Computed values

MoO$_2$Cl$_2$ adsorbed on Si(100)-(2×1) with one NH$_2$ and one H per dimer, all NH$_2$ on the same side of the row, coverage 0.85 per nm², reacted: split into MoOCl2 (on N) and O (on Si), 1 Mo-O bond opened
functional: RPBE-D3//r2SCAN+rVV10
remark: not checked against measurements; other products may be lower
reactive chemisorption energy, gas-phase reference (negative = exothermic): -1.78 eV

surface reaction AlH$_2$Cl* → AlH$_2$* + Cl* on the Al-terminated γ-TiAl(110) surface
functional: harmonic transition-state theory on RPBE//rev-vdW-DF2
remark: a bond is so stretched that an adsorbate may be little more than its pieces
lg(k$_{fwd}$/s⁻¹) at 200 °C: 7.4
lg(k$_{fwd}$/s⁻¹) at 300 °C: 8.3
lg(k$_{fwd}$/s⁻¹) at 400 °C: 9.0

atomic O adsorbed on hydroxylated rutile SnO2(110), with 4.7 terminal OH and 4.7 bridging OH per nm², coverage 0.78 per nm², reacted: O2H (with OH from the surface, on Sn)
functional: RPBE-D3//r2SCAN+rVV10
remark: not checked against measurements; depends on the slab's thickness; other products may be lower
reactive chemisorption energy, gas-phase reference (negative = exothermic): -1.93 eV

beta-trisilicon tetranitride, C$_{\mathrm{N}}$-O$_{\mathrm{i}}$ associate, charge 0, spin 1/2, on the N site with 3 Si at a mean 1.74 Å, about Cs symmetry, nucleus: Si with 4 N at 1.73 to 1.74 Å, 4.81 Å from the atom with the most spin, mean of 2 alike
functional: DD-PBE0 on HSE06 geometries
atomic spin population (Voronoi partitioning): 0.003 electrons

the reaction SiF3I* → SiF2I* + F* on Si-terminated IrSi(011) (axes b < a < c)
functional: optB88-vdW//rev-vdW-DF2
remark: the same calculation in rev-vdW-DF2 missed its lab check; the path may rise further; only an estimate, as no saddle converged; further bonds break past the saddle
E$_a$ from the adsorbed reactant: 0.57 eV
apparent activation energy relative to the gas-phase reactant: 0.06 eV

amorphous In-Ga-Zn oxide (In:Ga:Zn = 1:3:2), O atom (neighbours Ga at 1.86 Å (which has 4 O), In at 2.13 Å (4 O), In at 2.24 Å (6 O); 2.14 Å from the defect) at an O vacancy holding one H (charge 0; as H on metal; the missing O was bonded to 1 In, 1 Ga and 2 Zn; nearest metals Ga at 1.6 Å, Zn at 1.9 Å, In at 2.6 Å, Zn at 2.6 Å and Zn at 3.6 Å)
functional: r²SCAN
remark: a learned potential made the glass; it may ionize in a larger cell; this form is never the stable one in HSE06
site-projected s spin magnetisation (PAW sphere): 0.007 electrons
atomic p spin population (PAW sphere): 0.089 electrons

gadolinium substituted on the hafnium site at the 180° domain wall on (100) in ferroelectric Pca2_1 HfO$_2$, tetragonal mode preserved across the wall, polar layers in registry, charge state -1, defect at (0.5, 0, 0.5) in the nonpolar parent cell, one defect per 51 Å² of wall, wall motion with O remaining inside its cation tetrahedron
functional: HSE06 on r2SCAN+rVV10 geometries
remark: not checked against measurements; the fixed cell favours places midway through a step; depends on the cell's width; uncorrected for its images' field, which can attract the wall
domain-wall step barrier through the defect, easier direction: 0.155 eV
energy barrier for the domain wall to step through the defect in the harder direction: 0.158 eV
overall energy barrier for the domain wall to pass the defect, easier direction: 0.389 eV
highest overall energy barrier for domain-wall motion past the defect in the harder direction: 0.392 eV

Al vacancy on Al-terminated D023 Al3Zr(110), ideal surface with the energetically preferred termination
functional: r²SCAN
remark: not checked against measurements
E$_f$^eff at 300 °C (relative to stoichiometric bulk): 0.69 eV

a-InGaZnO (In:Ga:Zn = 1:3:6), Zn atom (neighbours O at 1.99, 2.04 and 2.06 Å; H at 1.71 Å; nearest metal Ga at 3.13 Å; 1.71 Å from the defect) at an O vacancy holding one H (charge 0; as H on metal; the missing O was bonded to 4 Zn; nearest metals Zn at 2.0 Å, Zn at 2.0 Å, Zn at 2.0 Å, Zn at 2.2 Å and Zn at 3.2 Å)
functional: LAK on r2SCAN geometries
remark: a learned potential made the glass; it may ionize in a larger cell; this form is never the stable one in HSE06
site-projected s spin magnetisation (PAW sphere): -0.005 electrons
atomic p spin population (PAW sphere): 0.000 electrons
l = 2 spin population in the atom's PAW augmentation sphere: 0.009 electrons

a-Al$_2$O$_3$ with a surface OH coverage of 7.2 per nm², reaction MoF6 → MoF5* + F* at a full inhibitor layer of acetic acid (bound by AcOH + OH* → C2H3O2* + H2O; 5.4 per nm²), less one molecule per cell,, 1.11 nm² slab cell, gas phase at 10 Pa
functional: transition-state theory on optB88-vdW//r2SCAN+rVV10
remark: not checked against measurements; one patch of a glass that a learned potential made; other bonds change too; the product can fall back, so it assumes a further step that takes 1 s; the reference layer relaxed to a lower form; the slab has a lower form; with estimated vibrations
lg(r$_{net}$ / s⁻¹) per site, competing pathways excluded, T = 250 °C: -21.4
lg(r$_{net}$ / s⁻¹) per site, competing pathways excluded, T = 400 °C: -19.5
lg(r$_{net}$ / s⁻¹) per site, competing pathways excluded, T = 550 °C: -18.2

amorphous gallium-zinc oxide (1:2 Ga:Zn), Ga atom (neighbours O at 1.83, 1.86 and 1.90 Å; nearest metal Zn at 2.94 Å; 1.75 Å from the defect) with the most spin in its sphere at an O vacancy (charge +1; the missing O was bonded to 1 Ga and 3 Zn; nearest metals Ga at 1.7 Å, Zn at 1.8 Å, Zn at 2.6 Å, Zn at 2.6 Å and Zn at 3.5 Å)
functional: LAK on r2SCAN geometries
remark: not checked against measurements; a learned potential made the glass; the isotropic part lacks core polarization; this form is never the stable one in HSE06
A$_{iso}$(⁶⁹Ga): 1844 MHz
smallest-magnitude principal component of the ⁶⁹Ga HFC tensor: 1771 MHz
⁶⁹Ga hyperfine principal value (intermediate in magnitude): 1772 MHz
⁶⁹Ga hyperfine principal value (largest in magnitude): 1990 MHz

C$_2$H$_4$ on Mo(321)
functional: detailed balance with unit sticking on r2SCAN+rVV10//rev-vdW-DF2
remark: the same calculation in rev-vdW-DF2 missed its lab check on binding energies
log10(k$_{des}$/s⁻¹) at 200 °C: -5.3
log10(k$_{des}$/s⁻¹) at 300 °C: -1.4
log10(k$_{des}$/s⁻¹) at 400 °C: 1.4